Computed values

With r²SCAN shifted to the HSE06 gap, we obtain for rhombohedral Li4ScPu3Se8 (#166) a n(0) of 2.59, an electronic contribution to the dielectric constant of 6.69, a refractive index at 589 nm of 2.93, a Δn(λ → ∞) of 0.275, a refractive-index anisotropy at 589 nm of 0.375 and a direct absorption edge (α = 1 μm⁻¹) of 1.86 eV.
With r²SCAN shifted to the HSE06 gap, we obtain for triclinic NiRhSe6 (#2) a n(0) of 3.68, an electronic contribution to the dielectric constant of 13.5, a refractive index at 589 nm of 4.27, a Δn(λ → ∞) of 0.674, a refractive-index anisotropy at 589 nm of 1.289 and a direct absorption edge (α = 1 μm⁻¹) of 1.14 eV.
With r²SCAN+U shifted to the HSE06 gap, we obtain for orthorhombic Zn(VO)2(PO4)2 (#43) a n(0) of 1.98, an electronic contribution to the dielectric constant of 3.94, a refractive index at 589 nm of 2.04, a Δn(λ → ∞) of 0.221, a refractive-index anisotropy at 589 nm of 0.250 and an Abbe number of 24.
Calculations on monoclinic K7Fe5S10 (#15) with r²SCAN+rVV10 shifted to the HSE06 gap yield a n(0) of 2.12, an electronic contribution to the dielectric constant of 4.50, a refractive index at 589 nm of 2.30, a Δn(λ → ∞) of 0.341, a refractive-index anisotropy at 589 nm of 0.522 and a direct absorption edge (α = 1 μm⁻¹) of 2.35 eV.
With r²SCAN+rVV10 shifted to the HSE06 gap, we obtain for monoclinic RbKBi2S4 (#5) a n(0) of 2.43, an electronic contribution to the dielectric constant of 5.89, a refractive index at 589 nm of 2.68, a Δn(λ → ∞) of 0.394, a refractive-index anisotropy at 589 nm of 0.529 and a direct absorption edge (α = 1 μm⁻¹) of 2.44 eV.
Calculations on orthorhombic MnSeO4 (#62) with r²SCAN+U shifted to the HSE06 gap yield a n(0) of 1.79, an electronic contribution to the dielectric constant of 3.20, a refractive index at 589 nm of 1.82, a Δn(λ → ∞) of 0.014, a refractive-index anisotropy at 589 nm of 0.011 and an Abbe number of 35.
With r²SCAN+rVV10 shifted to the HSE06 gap, we obtain for tetragonal K2YbMgAs2 (#115) a n(0) of 2.55, an electronic contribution to the dielectric constant of 6.53, a refractive index at 589 nm of 2.73, a Δn(λ → ∞) of 0.142, a refractive-index anisotropy at 589 nm of 0.126 and a direct absorption edge (α = 1 μm⁻¹) of 1.58 eV.
Calculations on La3LuBeS7 (P63) with r²SCAN shifted to the HSE06 gap yield a n(0) of 2.47, an electronic contribution to the dielectric constant of 6.12, a refractive index at 589 nm of 2.64, a Δn(λ → ∞) of 0.001, a refractive-index anisotropy at 589 nm of 0.014 and a direct absorption edge (α = 1 μm⁻¹) of 2.47 eV.
Calculations on monoclinic Ba2AcSbO6 (#12) with r²SCAN shifted to the HSE06 gap yield a n(0) of 1.94, an electronic contribution to the dielectric constant of 3.75, a refractive index at 589 nm of 1.97, a Δn(λ → ∞) of 0.020, a refractive-index anisotropy at 589 nm of 0.022 and an Abbe number of 42.
With r²SCAN+rVV10 shifted to the HSE06 gap, we obtain for orthorhombic CsTlAg2Br4 (#23) a n(0) of 1.98, an electronic contribution to the dielectric constant of 3.94, a refractive index at 589 nm of 2.06, a Δn(λ → ∞) of 0.093, a refractive-index anisotropy at 589 nm of 0.099 and an Abbe number of 18.
Calculations on NaBa4Am3O12 (Im-3m) with r²SCAN shifted to the HSE06 gap yield a n(0) of 2.07, an electronic contribution to the dielectric constant of 4.28, a refractive index at 589 nm of 2.13, an Abbe number of 23, a direct absorption edge (α = 1 μm⁻¹) of 3.28 eV and a calculated absorption onset relative to the band gap of 0.06 eV.
Calculations on Rb3CeBi2Se6 (C2/m) with r²SCAN+rVV10 shifted to the HSE06 gap yield a n(0) of 2.41, an electronic contribution to the dielectric constant of 5.81, a refractive index at 589 nm of 2.54, a Δn(λ → ∞) of 0.174, a refractive-index anisotropy at 589 nm of 0.215 and a direct absorption edge (α = 1 μm⁻¹) of 4.24 eV.
As measured, AgInTe2 (I-42d) has an electronic permittivity of 6.48 (300 K, E perpendicular to [111]). As measured, AgInTe2 (chalcopyrite, I-42d) has a refractive index of 3.4. With r²SCAN+rVV10 shifted to the HSE06 gap, we obtain for orthorhombic AgInTe2 (#33) a n(0) of 2.93, an electronic contribution to the dielectric constant of 8.61, a refractive index at 589 nm of 3.32, a Δn(λ → ∞) of 0.009, a refractive-index anisotropy at 589 nm of 0.035 and a direct absorption edge (α = 1 μm⁻¹) of 1.16 eV.
With r²SCAN shifted to the HSE06 gap, we obtain for monoclinic CaGa2S4 (#14) a n(0) of 2.22, an electronic contribution to the dielectric constant of 4.94, a refractive index at 589 nm of 2.31, a Δn(λ → ∞) of 0.047, a refractive-index anisotropy at 589 nm of 0.049 and an Abbe number of 21.
With r²SCAN shifted to the HSE06 gap, we obtain for tetragonal CuMg2GaSe4 (#121) a n(0) of 2.38, an electronic contribution to the dielectric constant of 5.67, a refractive index at 589 nm of 2.60, a Δn(λ → ∞) of 0.072, a refractive-index anisotropy at 589 nm of 0.106 and a direct absorption edge (α = 1 μm⁻¹) of 2.30 eV.
With r²SCAN+U shifted to the HSE06 gap, we obtain for MnZrO3 (R3c) a n(0) of 2.06, an electronic contribution to the dielectric constant of 4.25, a refractive index at 589 nm of 2.11, a Δn(λ → ∞) of 0.048, a refractive-index anisotropy at 589 nm of 0.051 and an Abbe number of 31.
With r²SCAN+U shifted to the HSE06 gap, we obtain for trigonal K3Mg2CoF9 (#164) a n(0) of 1.44, an electronic contribution to the dielectric constant of 2.07, a refractive index at 589 nm of 1.45, a Δn(λ → ∞) of 0.001, a refractive-index anisotropy at 589 nm of 0.001 and an Abbe number of 110.
With r²SCAN shifted to the HSE06 gap, we obtain for rhombohedral La3EuZr4O14 (#166) a n(0) of 1.97, an electronic contribution to the dielectric constant of 3.89, a refractive index at 589 nm of 2.01, a Δn(λ → ∞) of 0.008, a refractive-index anisotropy at 589 nm of 0.015 and an Abbe number of 35.
Calculations on tetragonal AgScTe2 (#115) with r²SCAN+rVV10 shifted to the HSE06 gap yield a n(0) of 2.72, an electronic contribution to the dielectric constant of 7.38, a refractive index at 589 nm of 3.11, a Δn(λ → ∞) of 0.176, a refractive-index anisotropy at 589 nm of 0.282 and a direct absorption edge (α = 1 μm⁻¹) of 2.56 eV.
With r²SCAN+U shifted to the HSE06 gap, we obtain for trigonal Rb3Na2UF9 (#164) a n(0) of 1.45, an electronic contribution to the dielectric constant of 2.10, a refractive index at 589 nm of 1.46, a Δn(λ → ∞) of 0.014, a refractive-index anisotropy at 589 nm of 0.014 and an Abbe number of 77.
Calculations on rhombohedral CdGa4P4S (#160) with r²SCAN shifted to the HSE06 gap yield a n(0) of 2.86, an electronic contribution to the dielectric constant of 8.16, a refractive index at 589 nm of 3.13, a Δn(λ → ∞) of 0.009, a refractive-index anisotropy at 589 nm of 0.005 and a direct absorption edge (α = 1 μm⁻¹) of 2.51 eV.
Calculations on monoclinic Ba2GeP2 (#14) with r²SCAN+rVV10 shifted to the HSE06 gap yield a n(0) of 3.15, an electronic contribution to the dielectric constant of 9.93, a refractive index at 589 nm of 3.48, a Δn(λ → ∞) of 0.348, a refractive-index anisotropy at 589 nm of 1.667 and a direct absorption edge (α = 1 μm⁻¹) of 1.22 eV.
With r²SCAN+rVV10 shifted to the HSE06 gap, we obtain for monoclinic K2ReI2Br4 (#12) a n(0) of 2.07, an electronic contribution to the dielectric constant of 4.28, a refractive index at 589 nm of 2.22, a Δn(λ → ∞) of 0.128, a refractive-index anisotropy at 589 nm of 0.199 and a direct absorption edge (α = 1 μm⁻¹) of 2.79 eV.
With r²SCAN shifted to the HSE06 gap, we obtain for CsZnF4 (C2/c) a n(0) of 2.13, an electronic contribution to the dielectric constant of 4.55, a refractive index at 589 nm of 3.25, a Δn(λ → ∞) of 0.110, a refractive-index anisotropy at 589 nm of 2.786 and a direct absorption edge (α = 1 μm⁻¹) of 1.87 eV.